DFT results

Crystal & Space group & Case & Functional & Remark & Result \\
\hline
lone Au adatom at a square-microfaceted A step on Zr(0001) & - & - & RPBE & the same calculation in r2SCAN+rVV10 missed its lab check on metal adatoms; the slab's magnetism may be an artefact & adsorption energy at the step foot, relative to the free atom (negative = bound) -4.127 eV \\
inward migration of O at Al-terminated γ-TiAl(110) & - & indices of the four-atom cell, the most weakly bound atom of an adsorbed layer of 4.4 O atoms/nm² (3 per cell), with the others left on the surface, from its most stable site up to 2.15 Å deep to that 2.15 to 5 Å deep & RPBE on rescaled rev-vdW-DF2 geometries & not checked against measurements; the shallow and deep sites lie at nearly one depth; not the effective barrier, as the route passes a lower minimum that would trap the atom & energy of the saddle point relative to the starting site, without zero-point energy 0.89 eV \\
ZrSiO4 & I41/amd & Bi on Si's site & DD-RSH-CAM & this method missed its lab check on levels & zero-phonon line for electron capture in charge state 0 4.01 eV; Franck–Condon relaxation energy on electron trapping by the 0 charge state 1.18 eV; mean phonon energy ħω for electron capture at q = 0 81 meV; lower bound on the HR factor for electron capture at charge 0 14.6; classical nonradiative multiphonon (NMP) barrier for electron capture in charge state 0 1.70 eV; PL band maximum ħω_max for radiative capture of a CBM electron in charge state 0 2.83 eV \\
amorphous In-Zn-O with In:Zn = 1:3 & - & O atom (neighbours Zn at 1.96 Å (which has 4 O), Zn at 2.01 Å (4 O), Zn at 2.12 Å (5 O), In at 2.13 Å (5 O)), pristine structure from quench run 7 & HSE06 ΔSCF on r2SCAN geometries & not checked against measurements; a learned potential made the glass & XPS chemical shift ΔE$_{b}$ of the O 1s level relative to its mean in the defect-free film 0.48 eV \\
monoclinic HfO$_{2}$ & - & zirconium–fluorine complex ($\mathrm{Zr_{Hf}}$–$\mathrm{F_{O}}$), charge 0, spin 1/2, on the O site with 3 Hf at a mean 2.08 Å, about C1 symmetry, nucleus: F with 2 Hf at 2.10 to 2.25 Å and 1 Zr at 2.22 Å, part of the defect, 2.22 Å from the atom with the most spin & HSE06 & in a test radical the isotropic part was over 25% off the all-electron value & isotropic ¹⁹F hyperfine coupling constant 14.3 MHz; ¹⁹F axial hyperfine parameter (A∥ − a$_{iso}$)/2 26.3 MHz \\
OH-terminated SiO$_{2}$(101) (α-cristobalite, single silanols, 4.9 OH nm⁻²) & - & etch step (*NH)SiF2(CH3) + H2O(g) → *NH2 + SiF2(CH3)(OH)(g) (H2O breaking the last Si-N back bond), A$_{cell}$ = 1.63 nm² & r2SCAN+rVV10 & this method missed its lab check on barriers & energy barrier from the adsorbed reactants to the transition state 1.18 eV; barrier height relative to the separated reactants 0.52 eV; reverse activation energy relative to the adsorbed products 1.20 eV \\
the transition state in the aqueous cleavage of the Ge-Ge bond of GeH(GeH3)(OH)-GeH3 (a cluster model of germanium) by HF2⁻ with NH4⁺ & - & 3 further explicit waters, etchant at 1 mol/L, its parts already together, direct path with no adduct; at this point: Ge-F forms, Ge-Ge breaks and H transfer & B3LYP-D4/C-PCM & - & Ge–Ge(leaving group) distance 2.918 Å; absolute value of the imaginary frequency 78 1/cm; length of the partially formed Ge-F bond 1.951 Å; angle between the forming bond and the leaving-group bond 170 ° \\
Ga dangling bond with N_3 back-bonding and an added H, near the SiO$_{2}$/Al$_{0.25}$Ga$_{0.75}$N interface on the polar faces & - & in Al$_{0.25}$Ga$_{0.75}$N, 0.6 Å from the metal-polar Al$_{0.25}$Ga$_{0.75}$N(0001)/SiO$_{2}$ interface (no. 1) & r2SCAN & one site in one model; a lower structure may be missing; not checked against measurements & energy to release H into an interstitial site 4.8 Å into Al$_{0.25}$Ga$_{0.75}$N, Fermi level mid-gap in Al$_{0.25}$Ga$_{0.75}$N 1.10 eV; H binding energy, interstitial reference 4.8 Å into the Al$_{0.25}$Ga$_{0.75}$N (positive = bound), n-type limit with E$_{F}$ at the Al$_{0.25}$Ga$_{0.75}$N CBM 2.37 eV \\
fluorinated bixbyite In2O3(111), with 10.1 F per nm² & - & recoil ejection of InF from the surface, In at z$_{top}$ − 1.32 Å (z$_{top}$ = highest atom), InF kicked as one unit along the outward normal with its shared ligands, bonded to the surface via 2 In-O, 3 In-F and 1 F-In, A = 1.78 nm², T = 0 K & r2SCAN+rVV10 on r2SCAN geometries & not checked against measurements & E$_{removal}$ (neutral InF to infinite separation, unrelaxed) 10.02 eV \\
Al$_{3}$Os$_{2}$ & #139 & - & PBEsol on rescaled r2SCAN geometries & not checked against measurements & bulk ballistic conductance per unit area along [010] at 300 K 0.558 ×10¹⁵ S/m² \\
LaCl$_{3}$ bulk & P63/m & etch reaction LaCl3(s) + Htfac(g) → LaCl2(tfac)(g) + HCl(g) (tfac = trifluoroacetylacetonate) & rev-vdW-DF2//r2SCAN+rVV10 & only r2SCAN+rVV10 has a lab check's verdict & overall reaction energy, normalized per atom removed 2.65 eV \\
the reaction (CH3)2NNH2* → CH3N(CH2)NH2* + H* on Mo(110) precovered with 2.3 (Cp) per nm² & - & 1.75 nm² cell & harmonic transition-state theory on rev-vdW-DF2 & this method missed its lab check on clean surfaces' barriers; may be too fast, as any rise to the separated fragments isn't counted & lg(k$_{fwd}$/s⁻¹) at 200 °C 9.6; lg(k$_{fwd}$/s⁻¹) at 300 °C 10.1; lg(k$_{fwd}$/s⁻¹) at 400 °C 10.5 \\
bare tetragonal SrTiO3(001), TiO2-ended & - & etch step *TiCl + HCl(g) → *TiCl-Cl + H (on 1 O) (HCl splitting its H-Cl bond; once the site has reacted with 1 HCl), 1.21 nm² cell & ωB97M-V//r2SCAN+rVV10 & not checked against measurements; other bonds change too; the product isn't quite the equation's & energy of the product relative to the separated reactants -1.68 eV \\
GaP (F-43m) with Cd on 6.25% of the Ga sites (1.5×10²¹ cm⁻³) & - & periodic array of neutral dopants, at the undoped r2SCAN lattice, no spin-orbit coupling & HSE06 on r2SCAN geometries & not checked against measurements & Fermi level depth below the valence band maximum (undoped host, rigid-band approximation, same hole concentration) 0.341 eV; rigid-band DOS at E$_{F}$ of the host at the same p-type carrier concentration 7.1e+21 per eV per cm³ \\
pristine (101) facet of anatase TiO$_{2}$ & - & S atom (bonded to H and C, and to Ti of the surface) of intact adsorbed EtSH, adsorption density 0.86 nm⁻² & PBEsol ΔSCF on r2SCAN+rVV10 geometries & not checked against measurements & shift in sulfur 2p3/2 binding energy from that of sulfur bonded to hydrogen and carbon in ethanethiol vapour -0.29 eV \\
bare, unpassivated ($\bar{1}$11) surface of the monoclinic polymorph of ZrO$_{2}$ & - & surface Zr atom (bonded to 6 O, and to Cl of the adsorbate; 1.3 Å below the adsorbate-free surface's top heavy atom; one of 4 alike) beside reacted GeCl4 (split into Cl3Ge (on O and Zr) and Cl (on Zr)), adsorption density 0.75 nm⁻² & HSE06 ΔSCF on r2SCAN+rVV10 geometries & its lab check passed, but had no case like this; its calibration, in a metal, may not carry over; other products may be lower; less sure for a transition metal in a compound & Zr 3d5/2 binding energy (referenced to the vacuum level of the adsorbate-free surface, calibrated to one measured line) 186.83 eV \\
amorphous In-Zn oxide (In:Zn = 1:5) & - & O atom (bonded to 2 In and 2 Zn; 2.97 Å from the defect) at an O vacancy with one H 2.6 Å away (charge +1; as H on metal; the missing O was bonded to 1 In and 3 Zn; the metals nearest to the vacant site are Zn at 2.4 Å, Zn at 2.6 Å, Zn at 2.7 Å, In at 2.9 Å and Zn at 3.1 Å) & r2SCAN & such values missed their lab check; a learned potential made the glass; includes a lasting rearrangement of the glass & NQCC C_Q for ¹⁷O -1.56 MHz; quadrupolar asymmetry 0.84 \\
amorphous form of InGaZnO$_{4}$ & - & Zn atom (bonded to 4 O and 1 H; to 4 O without the defect; 1.90 Å from the defect) at an O vacancy with one H 2.7 Å away (charge -1; as H on metal; the missing O was bonded to 1 In and 3 Zn; the metals nearest to the vacant site are In at 1.4 Å, Zn at 2.2 Å, Zn at 2.4 Å, Zn at 3.0 Å and In at 3.2 Å) & r2SCAN & not checked against measurements; a learned potential made the glass; metals trap two of the electrons, and in HSE06 such forms are almost never as stable as charge +1; includes a lasting rearrangement of the glass; without the cell's charged background, about 0.2 eV higher per unit of positive charge; with the core hole its sign may differ & ΔE$_{B}$(Zn 1s, initial state) with respect to the pristine-film Zn average -0.12 eV; ΔE$_{B}$(Zn 1s, initial state) with respect to the same site in the defect-free cell -0.16 eV \\
In-Ga-Zn oxide (amorphous, 1:2:1 metal atomic ratio) & - & O atom (bonded to 2 Ga and 1 Zn; 3.62 Å from the defect) at an O vacancy holding one H (charge -1; as H on metal; the missing O was bonded to 1 In, 1 Ga and 1 Zn; nearest metals Ga at 1.6 Å, Zn at 1.7 Å, In at 2.5 Å, Zn at 3.2 Å and Ga at 3.2 Å) & r2SCAN & not checked against measurements; a learned potential made the glass; metals trap two of the electrons, and in HSE06 such forms are almost never as stable as charge +1; without the cell's charged background, about 0.2 eV higher per unit of positive charge; with the core hole its sign may differ & ΔE$_{B}$(O 1s, initial state) with respect to the pristine-film O average -0.01 eV; ΔE$_{B}$(O 1s, initial state) with respect to the same site in the defect-free cell -0.15 eV \\
short-circuited W(110)/Pca2_1-ZrO$_{2}$(001)/W(110) heterostructure & - & 8 cation planes thick, bcc W strained to fit the film, abrupt single-domain model, polarization counted from cubic fluorite, with 1/2 O removed and 1/2 F added for each outermost cation at its top interface, at the bottom electrode & PBEsol with a finer k-mesh on r2SCAN+rVV10 geometries & the same calculation in r2SCAN+rVV10 missed its lab check; includes any change in the interface's bonding & n-type SBH difference between polarization states (away from minus toward the electrode) -0.34 eV \\
orthorhombic (Pca2_1) Hf$_{0.5}$Zr$_{0.5}$O$_{2}$(001) ferroelectric capacitor with Ta-terminated TaN(111) electrodes at zero bias & - & 8 cation planes thick, ordered alloy, rock-salt TaN strained to fit the film, abrupt single-domain model, polarization counted from cubic fluorite, with 1 O added for each outermost cation at its top interface, polarized toward the top interface & PBEsol on r2SCAN+rVV10 geometries & the same calculation in HSE06 missed its lab check; an electrode reconstructed & Schottky barrier for electrons Φ$_{Bn}$ (P away from the contact) 0.82 eV; electron Schottky barrier height with polarization pointing toward the interface 0.63 eV; hole barrier Φ$_{h}$ at the interface with negative bound polarization charge 3.23 eV; p-type SBH (polarization into the interface) 3.43 eV \\
Si$_{4}$O$_{5}$N$_{2}$ on Si(001) & - & Si dangling bond (backed by three Si, a centre of the Pb family) with added NH2 near the interface, 0.9 Å on the silicon side of interface no. 1 & r2SCAN & one site in one model; shallow levels aren't counted; a lower structure may be missing & stable defect charge state q from VBM to CBM of Si 0.00 e \\
RuAl(110) with 1.0 F per nm² on the terrace & - & etch step *RuF + *F → RuF2(g) (the Ru is an adatom, and takes F from the terrace), 1.00 nm² slab cell & rev-vdW-DF2//r2SCAN+rVV10 & not checked against measurements; its electronic state is in doubt; r2SCAN+rVV10's magnetism here may be an artefact; the product is barely a minimum & reverse activation energy from the adsorbed products 0.01 eV \\
Pt(CH$_{3}$)$_{2}$(CO)$_{2}$* ⟶ Pt(CH$_{2}$)(CH$_{3}$)(CO)$_{2}$* + H* on a 15.8 nm⁻² Si-precovered, Si-terminated PtSi(011) surface (b < a < c) & - & slab cell with a surface area of 1.58 nm² & RPBE//rev-vdW-DF2 & the surface itself rearranges; the search may have missed a lower arrangement of the layer; a lower path, on which other bonds change too, may exist; it binds differently on the clean surface & transition-state energy relative to that on the clean surface, both referenced to the gas phase 0.96 eV \\